Crystal & Space group & Functional & Modulus of rigidity [GPa] & Young's modulus [GPa] \\
\hline
Ti2NiSi2 & Immm & r²SCAN & 111 & 274 \\
Bi3SbSe6 & R3m & r²SCAN+rVV10 & 21 & 52 \\